First-principles data

Calculations on an O atom (bonded to 1 Ga and 2 Zn; 3.87 Å from the defect) at interstitial H (charge -1; as H on metal; nearest metals Ga at 1.6 Å, Ga at 2.0 Å, Ga at 2.8 Å, Zn at 3.3 Å and In at 3.4 Å) in a-InGaZnO4 at a low density of 4.75 g/cm³ with LAK on r²SCAN geometries (remark: such values missed their lab check; a learned potential made the glass; usually not the lowest form at this charge) yield a quadrupole coupling C_Q of ¹⁷O of 5.06 MHz.